DFT results

Formula & Symmetry & Case & Functional & Remark & Result \\
\hline
3C-SiC & F-43m & C on Si's site next to C on Si's site, in its lowest form at each charge & HSE06 hybrid DFT & the pair may not be bound; not checked against measurements & Fermi level above E_V at which the stable charge state changes between +1 and 0, for a hydrostatic volume change of +1.5% 0.301 eV; defect level (+1/0) above E_v with +2% biaxial strain in the (001) plane, in the energetically preferred orientation 0.307 eV; ε(+1/0) − E_VBM for the lowest-energy orientation under [110] uniaxial stress at -1% strain 0.149 eV; ε(+1/0) − E_VBM for the lowest-energy orientation under [110] uniaxial stress at +1% strain 0.303 eV \\
β-Ga2O3 & - & N–Ga complex (N_{O}–Ga_{i}), ground-state configuration in each charge state & HSE06 hybrid DFT & its two charges lie on unlike sites or axes; a charge isn't stable at this strain; not checked against measurements & Fermi level above E_V at which the stable charge state changes between +2 and 0, for a hydrostatic volume change of +1.5% 4.103 eV; Fermi level above E_V at which the stable charge state changes between +2 and 0, with +2% biaxial strain in the (001) plane 3.993 eV; (+2/0) charge transition level above the VBM at +1% strain under uniaxial stress along [100] 4.169 eV \\
c-In2O3 & - & Ga–vacancy complex (Ga_{In}–V_{In}), ground-state configuration in each charge state & HSE06 hybrid DFT & the supercell may bias an open shell's anisotropy; a charge isn't stable at this strain; not checked against measurements & Fermi level above E_V at which the stable charge state changes between 0 and -1, for a hydrostatic volume change of +1.5% 2.220 eV \\